compound	symmetry	method	remark	result
MgCdGa4O8	F-43m, #216	DFT-PBEsol	without LO-TO splitting	highest zone-center phonon 728 cm-1
Ca2PtP	Amm2, #38	DFT-PBEsol	-	volume 22 Å³/atom